β-Al0.25In0.5Ga1.25O3/β-Al0.75In0.5Ga0.75O3 on β-In0.5Ga1.5O3(001)
functional: a dielectric-dependent hybrid+SOC
conduction band offset (second layer relative to the first layer): 0.186 eV
calculated bandgap of the first layer: 4.47 eV
calculated bandgap of the second layer: 4.78 eV

SrWO₄(001) (I4₁/a) deposited on LiBr(100) (Fm3̄m)
functional: r2SCAN+rVV10
work of separation W_sep: 0.751 J/m^2
shortest distance across the interface: 1.98 Å
interfacial dipole energy: -0.378 eV

TaN(110)–1L-SnSe₂ interface
functional: r2SCAN+rVV10 with HSE06 band edges
remark: the sheet didn't stay whole; this method failed a lab check: a barrier's change between two contacts, against spectra
electron injection barrier: 0.0630 eV
hole injection barrier: 1.37 eV

TiN(100) (Fm3̄m)/BaSnO₃(100) (Pm3̄m)
functional: r2SCAN+rVV10 with HSE06 band edges
remark: this method failed a lab check: a barrier's change between two metals on one substrate
electron injection barrier: -1.22 eV
hole injection barrier: 3.80 eV

MgF₂(100) (P4₂/mnm) deposited on ZnSnF₆(112̄0) (R3̄)
functional: r2SCAN+rVV10
work of separation W_sep: 1.26 J/m^2
shortest distance across the interface: 1.92 Å
interfacial dipole energy: 0.00961 eV

Ru(0001) (P6₃/mmc)/Te₄O₉(0001) (R3̄)
functional: r2SCAN+rVV10 with HSE06 band edges
remark: this method failed a lab check: a barrier's change between two metals on one substrate
electron injection barrier: 0.976 eV
hole injection barrier: 2.64 eV

I4/mmm Ca4Sb2O(001) on P3221 SiO2(01-11)
functional: r2SCAN+rVV10
work of separation W_sep: 0.764 J/m^2
shortest distance across the interface: 2.10 Å
interfacial dipole energy: -0.366 eV

Nb(110) (Im3̄m)/TiNiSn(110) (F4̄3m)
functional: r2SCAN+rVV10 with HSE06 band edges
remark: this method failed a lab check: a barrier's change between two metals on one substrate
electron injection barrier: 0.0742 eV
hole injection barrier: 0.521 eV